DFT results

LAK on r2SCAN geometries predicts that an O atom (bonded to 1 In and 3 Ga; 2.30 Å from the defect) at an O vacancy holding one H (charge -1; as H on metal; the missing O was bonded to 2 Ga and 1 Zn; nearest metals Ga at 1.9 Å, Zn at 2.1 Å, Ga at 2.7 Å, Ga at 3.1 Å and Zn at 3.4 Å) in glassy InGaZnO$_4$ (remark: such values missed their lab check; a learned potential made the glass; it may ionize in a larger cell; metals trap two of the electrons, and in HSE06 such forms are almost never as stable as charge +1) has a C_Q (e²qQ/h) of ¹⁷O of -2.49 MHz.